Computed values

Compound; Symmetry; Case; Theory; Remark; E_surf [J m⁻²]
CaYPt2(1 1 0); P4/mmm; 9.8 Å film; HSE06; doubtful: it includes the strain energy of another functional's geometry; 0.94
Li3SbNi2O6(0 1 0); C2/m; 4.5 Å film; SevenNet-0 (machine-learned potential); -; 1.15
BaZn3Ga(1 0 0); I4mm; 4.5 Å film; PBEsol; -; 0.86
TiZnGa; P-6m2; (11-20) surface, 8.4 Å film; HSE06; doubtful: it includes the strain energy of another functional's geometry; 1.46